Within r2SCAN meta-GGA, Heusler ZrPd2Sn (remark: without LO-TO splitting) is found to have a top optical phonon of 162 cm-1.

Within DFT (PBEsol), Zr5Ru3 (P4/mmm) (-0.75% uniaxial strain along [110]) (remark: without LO-TO splitting) is found to have a top optical phonon of 247 cm-1.